DFT results

## ordered Hf₀.₅Ti₀.₅Au (P4mm)
r²SCAN results
quadrupole coupling size (Ti): 12.5 MHz
highest NQR line (Ti): 2.68 MHz

## C20H20Br2CuN4O4 (P-1)
r²SCAN+rVV10 results
quadrupole coupling size (Br): 192 MHz
highest NQR line (Br): 97.5 MHz

## potassium bismuth vanadium chloride (KBiVCl₆) (P3̄1c)
r²SCAN+U+rVV10 results
quadrupole coupling size (Bi): 64.2 MHz
highest NQR line (Bi): 10.7 MHz
field gradient Vzz (V): 0.109 ×10²¹ V/m²
field gradient's asymmetry (V): 0.00
quadrupole coupling size (V): 0.137 MHz
highest NQR line (V): 0.029 MHz

## WMnLaRbO₆ (P2₁)
r²SCAN+U results
quadrupole coupling size (La): 48.0 MHz
highest NQR line (La): 10.2 MHz
field gradient Vzz (Mn): -0.64 ×10²¹ V/m²
field gradient's asymmetry (Mn): 0.89
quadrupole coupling size (Mn): 5.08 MHz
highest NQR line (Mn): 1.37 MHz

## Li₂KAsSe₄ (I4̄2m)
r²SCAN+rVV10 results
quadrupole coupling size (Li): 0.133 MHz
highest NQR line (Li): 0.066 MHz
field gradient Vzz (As): 0.074 ×10²¹ V/m²
field gradient's asymmetry (As): 0.00
quadrupole coupling size (As): 0.560 MHz
highest NQR line (As): 0.280 MHz

## VNa₂OF₅ (P1)
r²SCAN results
quadrupole coupling size (O): 1.98 MHz
highest NQR line (O): 0.591 MHz

## C₁₆H₁₁NO (P1̄)
r²SCAN+rVV10 results
quadrupole coupling size (N): 4.34 MHz
highest NQR line (N): 3.44 MHz

## chromium zirconium oxide (Cr₂ZrO₇) (Pnnm)
r²SCAN+U results
quadrupole coupling size (Zr): 2.11 MHz
highest NQR line (Zr): 0.588 MHz

## Au₂BaGeSe₄ (I222)
r²SCAN+rVV10 results
quadrupole coupling size (Ge): 2.59 MHz
highest NQR line (Ge): 0.432 MHz
field gradient Vzz (Se): -28.8 ×10²¹ V/m²
field gradient's asymmetry (Se): 0.87

## Ni-Pd-Pt compound NiPd₂Pt₃ (C2/c)
r²SCAN results
quadrupole coupling size (Pd): 23.6 MHz
highest NQR line (Pd): 6.40 MHz

## CaAl2Se2S2 (Cccm)
r²SCAN results
quadrupole coupling size (Al): 4.47 MHz
highest NQR line (Al): 1.32 MHz
field gradient Vzz (Se): -10.8 ×10²¹ V/m²
field gradient's asymmetry (Se): 0.70
field gradient Vzz (S): -4.31 ×10²¹ V/m²
field gradient's asymmetry (S): 0.89

## SnTl₂Cl₂F₂ (I4/mmm)
r²SCAN+rVV10 results
quadrupole coupling size (Cl): 7.37 MHz
highest NQR line (Cl): 3.69 MHz
field gradient Vzz (F): 5.29 ×10²¹ V/m²
field gradient's asymmetry (F): 0.09

## calcium nickel germanide (CaNi₄Ge) (Cmmm)
r²SCAN results
quadrupole coupling size (Ge): 34.7 MHz
highest NQR line (Ge): 5.72 MHz

## Pt5InAs (P4/mmm)
r²SCAN results
quadrupole coupling size (As): 19.0 MHz
highest NQR line (As): 9.50 MHz

## Ca-Ag-Bi compound CaAg₉Bi₂ (R3̄m)
r²SCAN results
quadrupole coupling size (Bi): 165 MHz
highest NQR line (Bi): 27.6 MHz

## C₁₃H₁₁NO (P1̄)
r²SCAN+rVV10 results
quadrupole coupling size (N): 3.59 MHz
highest NQR line (N): 2.92 MHz